DFT results

Crystal; Space group; Case; Theory; Remark; Indium-115 quadrupole coupling constant eQV_zz/h [MHz]; Integrated spin magnetization in the atom's Voronoi volume [electrons]
bixbyite diindium trioxide; Ia-3, no. 206; Zn_In-Mg_In, charge -1, spin 1/2, on the In site with 6 O at a mean 2.18 Å and the In site with 6 O at a mean 2.19 Å, about C1 symmetry, nucleus: In with 6 O at 2.14 to 2.26 Å, 2.26 Å from the atom with the most spin; PBEsol on HSE06 geometries; this charge is never the stable one; 139; -0.005